Simulation summary

PET-OMat-S (machine-learned potential) gives monoclinic PbSnSTe (P2/m) an enthalpy of formation of -0.4 eV/atom.

r²SCAN gives cubic Ta2RuRh (Fm-3m) an enthalpy of formation of -0.3 eV/atom.

MS0 predicts that monoclinic RbH2PO3S (Cm) has an enthalpy of formation of -1.6 eV/atom.

SevenNet-0 (machine-learned potential) gives monoclinic NiCuAl2 (Cm) an enthalpy of formation of -0.4 eV/atom.

WC gives tetragonal MgZnS2 (I-42d) (remark: doubtful: it includes the strain energy of another functional's geometry) an enthalpy of formation of -1.1 eV/atom.

GGA-PBEsol predicts that orthorhombic V3Rh5 (Amm2) has an enthalpy of formation of -0.4 eV/atom.

PBEsol+D4 predicts that tetragonal AuLiCuPSe4 (I-4) has an enthalpy of formation of -0.2 eV/atom.

MACE-MPA-0 (machine-learned potential) gives tetragonal HfGeAs (P4/nmm) an enthalpy of formation of -0.7 eV/atom.

r²SCAN gives tetragonal Co4NiAu (P4/mmm) an enthalpy of formation of 0.1 eV/atom.

TM predicts that trigonal W2CuCS2 (P3m1) has an enthalpy of formation of -0.2 eV/atom.

r²SCAN gives rhombohedral Mg3ZnO4 (R-3m) an enthalpy of formation of -2.7 eV/atom.

LDA gives cubic NiPtGe (F-43m) an enthalpy of formation of -0.3 eV/atom.